DFT results

K₂La₂SnS₆ (C2/m, #12)
functional: r²SCAN+rVV10
average QTAIM charge of K: 0.82 e
average QTAIM charge of La: 1.93 e
average QTAIM charge of Sn: 1.70 e
average QTAIM charge of S: -1.20 e

Pd₂Te₂Se (P2₁/m, #11)
functional: r2SCAN
D(E_F) with spin-orbit interaction: 0.48 per eV per atom

TaFe₂Ru (P4mm, #99)
functional: r2SCAN
σ_abs/V for a small spherical nanoparticle in water at λ = 400–700 nm: 9.7 μm²/μm³
σ_abs/V for a small spherical nanoparticle in water at λ = 700–1350 nm: 3.1 μm²/μm³

Mg₃Ag₆Ga (P2₁/m, #11)
functional: r2SCAN
average QTAIM charge of Mg: 1.56 e
average QTAIM charge of Ag: -0.79 e
average QTAIM charge of Ga: 0.06 e